We ran PET-OMat, anharmonic (SCPH), static frequency at 300 K (on a structure that the potential relaxed and DFT didn't) on rhombohedral CaNiF$_6$ [R$\bar{3}$m, No. 166] (temperature: 300) and found that its static frequency of the lowest-lying zone-centre optic mode at 300 K by SCPH with a machine-learning interatomic potential is -30 1/cm. When tetragonal BaZnAsH [P4/nmm, No. 129] (temperature: 300) is calculated with PET-OMat, anharmonic (SCPH), static frequency at 300 K, on a structure that the potential relaxed and DFT didn't, the static frequency of the lowest-lying zone-centre optic mode at 300 K by SCPH with a machine-learning interatomic potential is 66 1/cm. When K3Bi [P63/mmc] (temperature: 300) is calculated with PET-OMAD, anharmonic (SCPH), static frequency at 300 K (on a structure that the potential relaxed and DFT didn't), the static frequency of the lowest-lying zone-centre optic mode at 300 K by SCPH with a machine-learning interatomic potential is 26 1/cm. When rhombohedral LiZn$_4$P$_3$ [R$\bar{3}$m, No. 166] (temperature: 300) is calculated with PET-OMAD, anharmonic (SCPH), static frequency at 300 K (on a structure that the potential relaxed and DFT didn't), the static frequency of the lowest-lying zone-centre optic mode at 300 K by SCPH with a machine-learning interatomic potential is -36 1/cm.